Au3Ag2Zn2 (space group C2/m), Al substituting for Zn, 1 in 8
functional: PET-MAD-S 1.6 (machine-learned potential)
substitutional energy: -0.15 eV

scandium tin oxide (ScSnO2) (space group R-3m)
functional: DFT-r2SCAN
cell parameter a: 3.204 Å
lattice parameter c: 20.07 Å